crystal & space group & system & theory & lattice constant a [Å] & lattice constant c [Å] & mean distance from the doped site to its 3 nearest neighbours [Å] & change in volume per atom [%] \\
\hline
MoSSe & P$\bar{6}$m2 & P$_{S}$ defect, 12.5% P doping & PBE+D3(BJ) & 3.222 & 12.14 & 2.427 & -1.214 \\